| Crystal | Symmetry | Functional | Remark | Maximum zone-center phonon frequency (no LO-TO splitting) [cm⁻¹] |
|---|---|---|---|---|
| Mg2InVO6 | R3 | r2SCAN meta-GGA | without LO-TO splitting | 742 |
| CuYP₂ | P4/nmm | r2SCAN meta-GGA | has imaginary modes; without LO-TO splitting | 314 |